When Mo at an interstitial site in aluminium nitride (AlN) (uncharged) is calculated with hybrid DFT (HSE06) (remark: from a small supercell, whose images affect the defect strongly), the radial distance R of the 3 nearest N atoms from Mo is 2.19 Å, the longitudinal force constant Φ_L(Mo–N) for the 3 N atoms nearest to Mo is 13.7 eV/Å², the radial distance R of the 3 nearest Al atoms from Mo is 2.25 Å, the longitudinal force constant Φ_L(Mo–Al) for the 3 Al atoms nearest to Mo is 15.7 eV/Å², the Mo–N distance (4th to 6th nearest N atoms) is 2.32 Å and the radial spring constant between molybdenum and the 4th to 6th closest nitrogen atoms is 6.4 eV/Å².